First-principles data

Co₂AuSn₄ (R-3m), substitutional Ni impurity at the Co site, 1 out of 8 by rMS-RPBEl -> density of states N(E) averaged over approximately E_F ± 0.4 eV 0.514 states/eV per atom
G-phase Ti₆Co₇Al₁₆, substitutional Mo impurity at the Ti site, 1 out of 6 by HSE06 -> density of states N(E) averaged over approximately E_F ± 0.4 eV 0.370 states/eV per atom
Hf6Ir5Rh (P-1), neutral Ir vacancy (next to 8 Hf, 4 Ir and 2 Rh), 24-atom cell by PBEsol -> density of states N(E) averaged over approximately E_F ± 0.4 eV 0.531 states/eV per atom
Mo₄Co₃ (P6/mmm), substitutional vanadium impurity at the Mo site (14-fold site), 25% V doping by HSE06 (remark: doubtful) -> density of states N(E) averaged over approximately E_F ± 0.4 eV 0.593 states/eV per atom
Ti3C2Si (P63/mmc), Li substituting for Ti (6-fold site), 16.7% Li by LDA -> density of states N(E) averaged over approximately E_F ± 0.4 eV 0.336 states/eV per atom
Ti₂Nb₄N₃ (Cm) by vdW-DF3-opt1 -> density of states N(E) averaged over approximately E_F ± 0.4 eV 0.433 states/eV per atom
MgYbGa4 (P-6m2), Sr substituting for Yb, 1 in 6 by r2SCAN+SOC (remark: doubtful) -> density of states N(E) averaged over approximately E_F ± 0.4 eV 1.193 states/eV per atom
Pt5S4Se3Te3 (P3m1), neutral Te interstitial, 45-atom cell by vdW-DF-cx -> density of states N(E) averaged over approximately E_F ± 0.4 eV 0.303 states/eV per atom
Sc₃Pt₂Au (P4/mmm), neutral Pt monovacancy, 24 atoms per supercell by HISS (remark: doubtful: the average over energy may be far from the value at the Fermi level itself, and can even change the other way) -> density of states N(E) averaged over approximately E_F ± 0.4 eV 0.475 states/eV per atom
Cu₂InSe₂S (Cc), neutral S-on-Se antisite defect (next to 2 Cu and 2 In), 36 atoms per supercell by HSE12 -> density of states N(E) averaged over approximately E_F ± 0.4 eV 0.365 states/eV per atom
Ti2C (I41/amd), Na substituting for Ti, 1 in 16 by PBEsol -> density of states N(E) averaged over approximately E_F ± 0.4 eV 0.632 states/eV per atom
MgSc₂Ru₄Al (P4/mmm), neutral Sc-on-Mg antisite defect, 32 atoms per supercell by PBEsol -> density of states N(E) averaged over approximately E_F ± 0.4 eV 0.941 states/eV per atom
RuWO₅ (Amm2), substitutional P impurity at the O site (next to 2 Ru and 1 W), 1 out of 20 by HSE06 -> density of states N(E) averaged over approximately E_F ± 0.4 eV 0.142 states/eV per atom
TiWCo₄ (P-6m2) by PBEsol -> density of states N(E) averaged over approximately E_F ± 0.4 eV 1.443 states/eV per atom, spin polarisation in the vicinity of the Fermi level -4.04 %, maximum site-projected spin moment 0.589 Bohr magnetons
Fe₄CoAl (P4/mmm), neutral Al-on-Fe antisite defect (14-fold site), 24 atoms per supercell by PBEsol -> density of states N(E) averaged over approximately E_F ± 0.4 eV 0.883 states/eV per atom, spin polarisation in the vicinity of the Fermi level -0.69 %, net magnetic moment of the simulation cell (spin only) 36.21 Bohr magnetons, maximum site-projected spin moment 2.529 Bohr magnetons
LaRh2P2 (I4/mmm) by BEEF-vdW -> density of states N(E) averaged over approximately E_F ± 0.4 eV 0.425 states/eV per atom
PdPtGe (I-4m2), substitutional Co impurity at the Pt site, 25% Co doping by WC -> density of states N(E) averaged over approximately E_F ± 0.4 eV 0.389 states/eV per atom
UB2C (Pmma), neutral C-on-B antisite, 32-atom cell by PBEsol -> density of states N(E) averaged over approximately E_F ± 0.4 eV 0.979 states/eV per atom
Sr₂AgCu₃Sb₄ (P-4m2), neutral Sr monovacancy, 40 atoms per supercell by PBEsol -> density of states N(E) averaged over approximately E_F ± 0.4 eV 0.338 states/eV per atom
PdSn₅ (Fmmm), substitutional Zn impurity at the Pd site, 1 out of 4 by HSE06 -> density of states N(E) averaged over approximately E_F ± 0.4 eV 0.376 states/eV per atom
NiHfP2 (P4/nmm), Au substituting for Ni, 1 in 8 by MS1 -> density of states N(E) averaged over approximately E_F ± 0.4 eV 0.412 states/eV per atom
HfTi3C2 (P-3m1), Mn substituting for Hf, 25% Mn by HSE06 -> density of states N(E) averaged over approximately E_F ± 0.4 eV 0.450 states/eV per atom, spin polarisation in the vicinity of the Fermi level -10.78 %, net magnetic moment of the simulation cell (spin only) 3.856 Bohr magnetons, maximum site-projected spin moment 3.852 Bohr magnetons
YbPd₂Pt (P4/mmm) by HSE12s -> density of states N(E) averaged over approximately E_F ± 0.4 eV 1.068 states/eV per atom
ordered LaPd₂Ga₁.₅Al₀.₅ (P-4m2), neutral Ga monovacancy (4-fold site), 30 atoms per supercell by optB88-vdW -> density of states N(E) averaged over approximately E_F ± 0.4 eV 0.687 states/eV per atom